Calculated properties

Q: What does DFT (r2SCAN) give for V2Mn3Ga(100) (space group No. 65)?
A: The surface energy is 2.0 J/m².

Q: What does r2SCAN+rVV10 give for Sc2GaS(101) (space group No. 63)?
A: The surface energy is 1.1 J/m².

Task: estimate the r2SCAN+rVV10 result for the (10-1) surface of CaY2Se2S2 (space group P2/m).
Answer: surface energy 0.7 J/m²

Task: estimate the r2SCAN+rVV10 result for the (011) surface of KBa2O (space group Cmme) (remark: perhaps lowered by a distortion).
Answer: surface energy 0.2 J/m²

Task: estimate the DFT (r2SCAN) result for magnesium orthogermanate(131) (space group No. 36).
Answer: surface energy 1.2 J/m²

Q: What does r2SCAN+rVV10 give for ordered Mg0.8Zn0.2Te(11-20) (space group No. 160)?
A: The surface energy is 0.5 J/m².

Task: estimate the r2SCAN+rVV10 result for TlTeSe2(100) (space group No. 2).
Answer: surface energy 0.2 J/m²

Q: What does DFT (r2SCAN) give for the (110) surface of Ba2YTaO6 (space group I4/m)?
A: The surface energy is 1.1 J/m².

Q: What does DFT (r2SCAN) give for the (310) surface of tetragonal TlSe (space group I4/mcm)?
A: The surface energy is 0.3 J/m².

Task: estimate the DFT (r2SCAN) result for ZrMoGe(210) (space group No. 62).
Answer: surface energy 1.9 J/m²

Task: estimate the DFT (r2SCAN) result for Fe3ZnC(02-21) (space group No. 166).
Answer: surface energy 2.4 J/m²

Task: estimate the DFT (r2SCAN) result for Sc2RhGa(001) (space group No. 123).
Answer: surface energy 1.5 J/m²